Task: estimate the MACE-MPA-0 (machine-learned potential) result for La2GaAlO6 [P4/mmm].
Answer: E_f -3.12 eV atom⁻¹